DFT results

At the DFT-PBEsol level, a substitutional Sn impurity at the Ga site (SnGa) (4-fold site) in Sr2Rh4ZnGa3 [No. 21] (1 in 9) shows a substitution energy E_sub of 0.0 eV.